First-principles data

Calculations on ZnMgSe₂ (space group R-3m) with PBE (remark: doubtful) yield an average high-frequency dielectric constant of 9.111 and an orientationally averaged refractive index in the long-wavelength limit of 3.018.